At the LDA level, the (100) facet of Cu3Ti-type Cu3Sn (8.4 Å slab) shows a surface energy per unit area of 1.2 J/m².
According to r2SCAN, the (11-20) surface of InGaSb2 (space group P3m1) (8.9 Å film) (remark: doubtful: it includes the strain energy of another functional's geometry) has a surface energy per unit area of 0.4 J/m².
At the PBE level, the (010) surface of BiSb3SeTe5 (space group Cm) (4.3 Å film) shows a surface energy per unit area of 0.1 J/m².
At the PBE level, the (0001) facet of Mn3Sn (space group P6_3/mmc) (8.6 Å slab) shows a surface energy per unit area of 1.6 J/m².
According to PET-MAD-S 1.6+D3(BJ) (machine-learned potential), the (010) facet of InGa5As6 (space group Cm) (18.6 Å slab) has a surface energy per unit area of 0.8 J/m².
According to PBE, the (100) facet of t-HfO2 (10.7 Å slab) (remark: doubtful: it includes the strain energy of another functional's geometry) has a surface energy per unit area of 1.0 J/m².
According to PBEsol, the (110) facet of RuCoPtNi (space group P4mm) (5.6 Å slab) has a surface energy per unit area of 2.8 J/m².
According to PBEsol, the (100) facet of Si5C3Ge2 (space group C2) (11.4 Å slab) (remark: doubtful: the cells may differ in a second way, such as a distortion that only some of them made, so their differences needn't come from the stated change) has a surface energy per unit area of 1.8 J/m².
At the LDA level, the (001) facet of monoclinic GaAlO3 (space group C2/m) (11.0 Å slab) shows a surface energy per unit area of 2.4 J/m².
At the PET-OMat-S+D3(BJ) (machine-learned potential) level, the (001) facet of AgTaS3 (space group Pnma) (12.3 Å slab) shows a surface energy per unit area of 0.3 J/m².
At the PET-MAD-S 1.6 (machine-learned potential) level, the (11-20) facet of LiAgF2 (space group P6_3/mmc) (5.9 Å slab) shows a surface energy per unit area of 0.6 J/m².
According to PBE, the (10-10) facet of hcp Ni (space group P6_3/mmc) (8.6 Å slab) has a surface energy per unit area of 1.9 J/m². When Ni (Fm-3m) is measured, the mean surface energy is 2.28 J/m² (crystal-vapor).
According to LDA, the (10-10) surface of PtAu (space group R-3m) (6.5 Å film) (remark: doubtful: it includes the strain energy of another functional's geometry) has a surface energy per unit area of 1.8 J/m².
According to PBE, the (11-20) facet of AlB2-type ScB2 (7.8 Å slab) (remark: doubtful: it includes the strain energy of another functional's geometry) has a surface energy per unit area of 3.0 J/m².
At the PBEsol level, the (100) facet of C11b NbSi2 (4.9 Å slab) (remark: doubtful: it includes the strain energy of another functional's geometry) shows a surface energy per unit area of 2.5 J/m².
At the PW91 level, the (0001) facet of Re3Ni (space group P6_3/mmc) (8.7 Å slab) (remark: doubtful: it includes the strain energy of another functional's geometry) shows a surface energy per unit area of 2.8 J/m².